Simulation summary

[diffusion Monte Carlo on cohesion (with LDA's fixed nodes)] ordered AlAs0.5P0.5 (No. 115): atomisation energy per atom calculated with diffusion QMC = 4.01 eV/atom
[diffusion Monte Carlo on cohesion (with LDA's fixed nodes)] beta-lithium beryllium silicate: atomisation energy per atom calculated with diffusion QMC = 5.71 eV/atom
[diffusion Monte Carlo on cohesion (with LDA's fixed nodes)] elpasolite K2NaYF6: atomisation energy per atom calculated with diffusion QMC = 4.86 eV/atom
[diffusion Monte Carlo on cohesion (with LDA's fixed nodes)] Sc6TeO12 (No. 148): atomisation energy per atom calculated with diffusion QMC = 6.36 eV/atom
[diffusion Monte Carlo on cohesion (with LDA's fixed nodes)] CdAl2O(BO3)2 (No. 155): atomisation energy per atom calculated with diffusion QMC = 6.04 eV/atom
[diffusion Monte Carlo on cohesion (with LDA's fixed nodes)] potassium pentafluorotellurate(IV) (KTeF5) (No. 57): atomisation energy per atom calculated with diffusion QMC = 3.53 eV/atom
[diffusion Monte Carlo on cohesion (with LDA's fixed nodes)] Ba2SiSe3S (No. 4): atomisation energy per atom calculated with diffusion QMC = 4.57 eV/atom
[diffusion Monte Carlo on cohesion (with LDA's fixed nodes)] AlVO4-type aluminium orthophosphate (No. 2): atomisation energy per atom calculated with diffusion QMC = 5.91 eV/atom
[diffusion Monte Carlo on cohesion (with LDA's fixed nodes)] SiNCl (No. 29): atomisation energy per atom calculated with diffusion QMC = 5.01 eV/atom
[diffusion Monte Carlo on cohesion (with LDA's fixed nodes)] CaAlO(BO3) (Ccc2): atomisation energy per atom calculated with diffusion QMC = 6.38 eV/atom
[diffusion Monte Carlo on cohesion (with LDA's fixed nodes)] KLiSe (P4/nmm): atomisation energy per atom calculated with diffusion QMC = 3.15 eV/atom
[diffusion Monte Carlo on cohesion (with LDA's fixed nodes)] Al2CS (R-3m): atomisation energy per atom calculated with diffusion QMC = 5.13 eV/atom